First-principles data

Calculations on ScGe3N5 (#11) with r2SCAN meta-GGA yield a formation energy per atom of -0.42 eV atom⁻¹.